Simulation summary

When defect chalcopyrite mercury gallium selenide is calculated with PBE+D3(BJ), the formation enthalpy is -0.50 eV/atom. We ran PBE+U on KNaMnO3 in Cmcm and found that its formation enthalpy is -1.85 eV/atom. When Cs4Si3S3 in Fmm2 is calculated with optB88-vdW (remark: doubtful: it includes the strain energy of another functional's geometry), the formation enthalpy is -0.65 eV/atom. When Ge2SbGaTe5 in P3m1 is calculated with LDA, the formation enthalpy is -0.12 eV/atom.